Computed values

* m-hafnium(IV) oxide, N-for-O substitution neighboring a Cu interstitial, charge +1, spin 1/2, on the O site with 3 Hf at a mean 2.08 Å, about C1 symmetry, nucleus: Hf with 6 O at 2.05 to 2.25 Å, 1 N at 2.10 Å and 1 Cu at 2.52 Å, 2.52 Å from the atom with the most spin: PBEsol on HSE06 geometries net unpaired spin inside the atomic Voronoi polyhedron 0.004 electrons
* 3C-SiC (space group F-43m), C on Si's site next to a vacancy of Si, 3C polytype, charge -1, spin 3/2, about Cs symmetry, nucleus: Si with 4 C at 1.83 to 1.91 Å, 5.13 Å from the atom with the most spin: r²SCAN on HSE06 geometries net unpaired spin inside the atomic Voronoi polyhedron 0.003 electrons
* zinc-blende Si0.5Ge0.5, Pt-for-Si substitution, an ordered alloy, charge +1, spin 1/2, about C3v symmetry, nucleus: Ge with 3 Si at 2.39 to 2.40 Å and 1 Pt at 2.42 Å, 2.42 Å from the atom with the most spin: r²SCAN on HSE06 geometries (remark: sensitive to the k-mesh) net unpaired spin inside the atomic Voronoi polyhedron 0.197 electrons
* hafnium(IV) silicate (HfSiO4) (space group I41/amd), N-for-O substitution neighboring antisite Si on the Hf sublattice, charge -2, spin 1/2, about C1 symmetry, nucleus: N with 2 Si at 1.65 to 1.68 Å and 1 Hf at 2.15 Å, part of the defect, 1.68 Å from the atom with the most spin: r²SCAN on HSE06 geometries net unpaired spin inside the atomic Voronoi polyhedron 0.062 electrons
* alpha-aluminum(III) oxide (space group R-3c), Sc-for-Al substitution, charge -1, spin 1/2, about C1 symmetry, nucleus: Sc with 6 O at 2.04 to 2.19 Å, part of the defect and with the most spin: r²SCAN on HSE06 geometries net unpaired spin inside the atomic Voronoi polyhedron 0.661 electrons
* c-elemental silicon, substitutional Cl, charge 0, spin 1/2, about C1 symmetry, nucleus: Si with 4 Si at 2.35 to 2.36 Å, 6.82 Å from the atom with the most spin: r²SCAN on HSE06 geometries (remark: may be spin-contaminated) net unpaired spin inside the atomic Voronoi polyhedron 0.031 electrons
* hexagonal lanthanum sesquioxide, Cu-for-La substitution, charge +2, spin 1, about C1 symmetry, nucleus: Cu with 4 O at 1.84 to 1.88 Å and 2 La at 3.21 to 3.22 Å, part of the defect, 3.66 Å from the atom with the most spin: PBEsol on HSE06 geometries (remark: a lower, rearranged state exists) net unpaired spin inside the atomic Voronoi polyhedron 0.017 electrons
* m-zirconium(IV) oxide, W-for-Zr substitution, charge +1, spin 1/2, about C1 symmetry, nucleus: Zr with 7 O at 2.04 to 2.27 Å, 3.33 Å from the atom with the most spin: HSE06 hybrid DFT net unpaired spin inside the atomic Voronoi polyhedron 0.001 electrons, PAW-sphere s spin population of the atom 0.001 electrons, Nd↑ − Nd↓ in the atom's PAW sphere 0.001 electrons
* wurtzite aluminium nitride, Be-for-Al substitution neighboring a Ti-for-Al substitution, charge -1, spin 1/2, about Cs symmetry, nucleus: Al with 4 N at 1.85 to 1.90 Å, 3.22 Å from the atom with the most spin, mean of 2 alike: PBEsol on HSE06 geometries net unpaired spin inside the atomic Voronoi polyhedron 0.006 electrons
* zinc-blende GaP (space group F-43m), O on P's site next to S on P's site, charge +1, spin 1/2, about Cs symmetry, nucleus: P with 4 Ga at 2.34 to 2.37 Å, 6.03 Å from the atom with the most spin: DD-PBE0 on HSE06 geometries (remark: this charge is never the stable one) net unpaired spin inside the atomic Voronoi polyhedron 0.012 electrons
* ordered Hf0.5Zr0.5O2 (space group Pc), W-for-Hf substitution neighboring the O self-interstitial, polar orthorhombic phase, Hf and Zr in alternate (001) planes, charge -1, spin 1/2, about C1 symmetry, nucleus: Zr with 7 O at 2.05 to 2.28 Å, 3.48 Å from the atom with the most spin: PBEsol on HSE06 geometries net unpaired spin inside the atomic Voronoi polyhedron 0.017 electrons
* zinc-blende gallium monoarsenide (space group F-43m), Fe interstitial, charge +1, spin 3/2, about C3v symmetry, nucleus: Ga with 4 As at 2.45 to 2.47 Å, 4.75 Å from the atom with the most spin, mean of 3 alike: PBEsol on HSE06 geometries net unpaired spin inside the atomic Voronoi polyhedron 0.008 electrons